| Compound | Symmetry | System | Functional | Remark | Result |
|---|---|---|---|---|---|
| wurtzite AlN with a nitrogen vacancy at a 180° domain wall on the (10-10) plane | - | zigzag inversion domain wall IDB*, defect charge +1, one defect in every 185 Å² of wall plane, wall held planar throughout its motion | HSE06 on r2SCAN+rVV10 geometries | not checked against measurements; uncorrected for its images' field, which can attract the wall | barrier for the wall to step through the defect (easier direction) 5.231 eV; barrier for the wall to step through the defect (harder direction) 5.486 eV; highest overall climb for the wall to pass the defect (easier direction) 6.162 eV; highest overall climb for the wall to pass the defect (harder direction) 6.172 eV |
| gas-phase dissociation RhMeCl⁺ → RhCl + CH3⁺ | - | - | ωB97M-V//ωB97X-D3(BJ) | not checked against measurements | dissociation energy at 0 K 3.01 eV |
| decomposition of adsorbed IrCl to adsorbed atomic Ir and Cl on silicon-terminated IrSi(011) (b < a < c axis convention) | - | - | optB88-vdW//rev-vdW-DF2 | the same calculation in rev-vdW-DF2 missed its lab check | activation barrier from the adsorbed reactant 0.34 eV |
| reaction SiF2I* → SiFI* + F* on Si-terminated ZrSi2(021) (axes c < a < b) | - | - | optB88-vdW//rev-vdW-DF2 | the same calculation in rev-vdW-DF2 missed its lab check | activation barrier from the adsorbed reactant 0.98 eV |
| Cu2TiP | I4_1/amd, No. 141 | r2SCAN-relaxed structure | PBEsol | - | ballistic conductance per area (across the (001) plane) 0.354 ×10¹⁵ S/m²; ballistic conductance per area (across the (100) plane) 0.455 ×10¹⁵ S/m²; ballistic conductance per area (across the (110) plane) 0.487 ×10¹⁵ S/m²; ballistic conductance per area (across the (101) plane) 0.454 ×10¹⁵ S/m²; ballistic conductance per area (across the (111) plane) 0.486 ×10¹⁵ S/m² |
| Cu2O(100) with 5.6×10¹⁴ cm⁻² bridging OH (copper native oxide model) | - | reaction EtOH → OEt* + H* (by O-H scission; EtOH = ethanol), lateral cell area 1.43 nm², under 10 Pa of gas | transition-state theory on HSE06-D3(BJ)//r2SCAN+rVV10 | r2SCAN+rVV10 missed its lab check on sticking probabilities; with estimated vibrations | log10 of the rate constant of the reaction from the adsorbed state in s⁻¹ (250 °C) 5.3 |
| HfZrO4 | Cmmm | Ti on Zr's site, with the pure elements as reservoirs | rev-vdW-DF2 with HSE06 band edges | not checked against measurements | formation energy with Fermi level in mid gap 1.27 eV; most stable charge with Fermi level in mid gap 0.00 e |
| oxygen vacancy (V_O) in amorphous indium gallium zinc oxide with In:Ga:Zn = 1:4:1 | - | realization no. 3 of the 174-atom cell | r2SCAN | a learned potential made the glass; not checked against measurements; the RPA puts such levels lower in energy | transition level below conduction band (+2/0, between each charge's most stable site) -0.06 eV |